Computed values

dissociative electron capture by gaseous SbHCl2 to give SbHCl⁻ and atomic chlorine; r²SCAN-D4//ωB97X-D3(BJ) (remark: not checked against measurements); 0 K thermochemical threshold energy: 1.76 eV
gas-phase dissociative ionization e⁻ + iPr-fmd → (CH3)2CHNCHNC(CH3)2⁺ + H + 2 e⁻, parent molecule: the neutral radical of the N,N'-diisopropylformamidinato ligand; CCSD(T)//ωB97X-D3(BJ) (remark: not checked against measurements); 0 K thermochemical threshold energy: 9.66 eV
process e⁻ + GeCl2(C2H4) → GeCl2⁻ + C2H4 (DEA, gas phase); ωB97M-V//ωB97X-D3(BJ) (remark: not checked against measurements); 0 K thermochemical threshold energy: -1.17 eV
dissociative electron capture by gaseous PO2Cl to give PO2⁻ and atomic chlorine; PBE0-D3(BJ)//ωB97X-D3(BJ) (remark: not checked against measurements); 0 K thermochemical threshold energy: 0.25 eV